First-principles data

[r2SCAN meta-GGA] Al5C3N (space group P63mc), neutral N vacancy: change of the net moment by a vacancy = 1 μB
[HSE06 with spin-orbit coupling] GaCd2CuSe4 (space group I-42m, no. 121): excess of the least direct gap over the band gap by HSE06 with spin-orbit coupling = 0.00 eV, narrowing of HSE06's band gap by spin-orbit coupling = 0.10 eV